DFT results

Q: What does r2SCAN+rVV10 on r2SCAN geometries give for one impact of a neutral 50 eV Ar atom on pristine Si(100) in the p(2×2) asymmetric-dimer structure (at normal incidence, aiming point 0.1 Å from the highest Si atom, line of incidence 0.10 Å from surface Si and 1.82 Å from Si at a depth of 1.4 Å, substrate at 0 K) (remark: not checked against measurements; a longer run might end differently; one trajectory, not a mean)?
A: The energy of the relaxed post-impact slab and all outgoing species at rest, relative to the initial slab plus the isolated projectile is 5.14 eV.